First-principles data

Crystal; Space group; Case; Method; Remark; Result; expt.
S6Sn2Zr; -; 2D sheet; DFT (LDA); -; electron affinity 5.95 eV; -
Sn2GeSiO8; Pm; -; GW (G0W0 from PBEsol); -; calculated band gap 3.35 eV; -
cubic nickel disilicide (111); Fm-3m, #225; 18.7-Å-thick slab; DFT-PBE; -; work function 4.53 eV; NiSi2 (Fm-3m): work function 5.03 eV
In2PSb; R3m; (11-20) surface, 4.4 Å film; DFT-PBE; -; electron affinity 3.33 eV; -
orthorhombic GeMoSi (001); Cmcm, #63; 7.0-Å-thick slab; DFT-PBE; -; density of states within about 0.2 eV of the Fermi level 0.745 states/eV per atom; -
1T-CCl2Sc2; P-3m1, #164; 2D sheet, 2-layer; DFT-r2SCAN; -; ionization energy 6.13 eV; -
monoclinic BiSb3Te6; Cm, #8; Bi_{Te} (q = 0) center (site 2 of 6), 30-atom supercell, elemental reference states; MACE-MPA-0 (machine-learned potential); doubtful: it includes the strain energy of another functional's geometry; formation energy 0.57 eV; -
PdTeS; Pca21; -; B3LYP; -; calculated band gap 0.00 eV; -
trigonal CHf2N2Zr (10-10); P-3m1, #164; 11.2-Å-thick slab; DFT-PBEsol; -; "mean distance to the nearest neighbour 2.161 Å; distance between the film's outermost nuclei 9.835 Å; shortest distance between two atoms 2.017 Å"; -
monoclinic O8Si3Sn; C2/m, #12; -; GW (G0W0 from PBE); -; calculated band gap 5.84 eV; -
rock-salt zirconium nitride (110); -; 16.3-Å-thick slab; DFT-PBE; -; work function 2.82 eV; ZrN (Fm-3m): work function 3.9 eV
tetragonal zirconium dioxide (100); P42/nmc, #137; 5.4-Å-thick slab; r2SCAN+rVV10; doubtful: it includes the strain energy of another functional's geometry; surface energy 2.09 J/m2; ZrO2 (tetragonal, P42/nmc): mean surface energy 0.9 J/m² (nanostructure, surface enthalpy, nanocrystalline samples, area from XRD crystallite size, oxide melt solution calorimetry)
InGaS2; Pmn21; -; HSE06@PBE; -; calculated smallest direct gap 2.595 eV; -
PtTe2; -; Bi substituting for Pt in a sheet, 1 in 12; DFT-PBE; -; ionization energy 4.78 eV; -
rhombohedral FeNi (11-20); R-3m, #166; 8.7-Å-thick slab; DFT-PBEsol; -; net magnetic moment 1.67 μB/atom; -
trigonal Al2AsP (11-20); P3m1, #156; 3.9-Å-thick slab; DFT-PBE; -; ionization energy 6.00 eV; -
monoclinic BiGeSbTe4; P21/m, #11; 2D sheet, 1-layer; rev-vdW-DF2; -; formation energy -0.10 eV/atom; -
fluorite-type CoSi2; Fm-3m; (111) surface, 12.4 Å film; optB86b-vdW; -; calculated band gap 0.00 eV; -
monoclinic Au4O3S3; C2, #5; -; DFT (LDA); -; "lattice constant a 10.83 Å; lattice constant b 4.496 Å; lattice constant c 8.427 Å; density 9.530 g/cm³; mean distance to the nearest neighbour 2.105 Å; β of the conventional cell 127.7 °"; -
In2Ga3Al2As7; P1; neutral As vacancy (next to 3 Al and 1 In), 28-atom cell; DFT-PBEsol; -; "mean outward shift of the defect site's first shell of neighbours -0.250 Å; largest shift of a host atom 1.006 Å"; -
Cu3Ni2; -; film with its surfaces parallel to the (001) planes, t_film ≈ 12 Å, surface ∥ parent {110}_cubic, outermost Cu → Au; DFT (LDA); -; work function 5.53 eV; -
orthorhombic Bi3Mg2O12Sb; Cmm2, #35; -; DFT-PBEsol; -; "shear modulus (Hill average) 68.76 GPa; Young's modulus (Hill average) 177.5 GPa; highest zone-centre vibration of the computed cell 684.3 cm⁻¹; energy of mixing from MgBi2O6 and MgSb2O6 in the P42/mnm structure 3.049 meV/atom; Poisson's ratio (Hill average) 0.291; longitudinal speed of sound in a polycrystal 5.640 km/s"; -
trigonal Ga3InTe4; P3m1, #156; In_{Ga} (q = 0) center (site 2 of 3), 32-atom supercell, elemental reference states; PBE+D3; doubtful: it includes the strain energy of another functional's geometry; formation energy 0.19 eV; -
Pb2SSe; R-3m; (11-20) surface, 8.6 Å film; optB88-vdW; -; ionization energy 4.79 eV; -
tetragonal N2NbTi; I41/amd, #141; -; DFT-PBE; -; density of states within about 0.2 eV of the Fermi level 0.477 states/eV per atom; -
cubic potassium fluorosilicate (110); Fm-3m, #225; 5.8-Å-thick slab; DFT-PBE; -; ionization energy 8.21 eV; -
trigonal CHfNNb; P3m1, #156; -; SevenNet-l3i5 (machine-learned potential); -; lowest optical phonon at the zone centre (negative if imaginary) 152.6 cm⁻¹; -
orthorhombic auric oxide (010); Fdd2, #43; 6.4-Å-thick slab; DFT-r2SCAN; -; electron affinity 6.36 eV; -
B3 beryllium selenide; -; -; DFT (LDA); -; volume 16.5 Å³/atom; -
orthorhombic boron nitride; Fmm2, #42; 2D sheet, 5-layer; HSE06@PBE; -; ionization energy 6.48 eV; -
CaHg; Cmmm; under +1% of biaxial strain in the (110) plane; DFT-r2SCAN; -; density of states within about 0.4 eV of the Fermi level 0.560 states/eV per atom; -
trigonal AlGaN2 (11-20); P3m1, #156; 4.8-Å-thick slab; HSE06@PBE; -; ionization energy 6.31 eV; -